{"compound": "SrCaGe", "space_group": "Pnma, #62", "system": "temperature: 900, doping: 20", "method": "a relaxation time of 10 fs in r2SCAN with spin-orbit coupling", "n-type PF_max (900 K, τ = 10 fs) [μW/(cm K²)]": 36.3, "p-type PF_max (900 K, τ = 10 fs) [μW/(cm K²)]": 29.3}